Calculated properties

When Ni thermal ALD on the Ni(111) surface with alternating Ni(dmap)2 and CH3OH pulses, Ni(dmap)2 first (doses: 10 Pa for 2 s then 100 Pa for 10 s, with 5 s purges, dmap: 1-dimethylamino-2-propoxide) is calculated with a mean-field microkinetic model on rev-vdW-DF2 (worse than guessing on published processes) (remark: this model missed its lab check; may miss an oxide, with no Hubbard U; the model has no sink for the precursor's carbon, so any that stays limits growth; no growth of Ni, with solid C favoured; that may be false, as this functional puts deposition too far uphill), the net growth per cycle of nickel at a deposition temperature of 100 °C is 0.00 atoms/nm².
When thermal atomic layer deposition of NiSi on the Ni/Si-terminated NiSi(010) surface (axes b < a < c) using Ni(allyl)Cp followed by Si3H8 (doses: 10 Pa for 2 s then 100 Pa for 10 s, with 5 s purges) is calculated with a mean-field microkinetic model on rev-vdW-DF2 (worse than guessing on published processes) (remark: this model missed its lab check; growth from the precursor alone may be false; the precursor already loosens a ligand as it lands; the model has no sink for the precursor's carbon, so any that stays limits growth; saturation is unsure, as dense layers rebuild the surface; by-products leave only because the model's crowding weakens their binding; self-limited growth, off the film's composition, with solid SiC favoured; the cycles swing, perhaps falsely, and their mean is taken), the net growth per cycle of nickel at a deposition temperature of 100 °C is 0.96 atoms/nm² and the net growth per cycle of silicon at a deposition temperature of 100 °C is 1.9 atoms/nm².